Computed values

When B2 YIr (Pm-3m) is calculated with r²SCAN+D4, the site-resolved spin magnetic moment of Ir is 0.21 Bohr magnetons.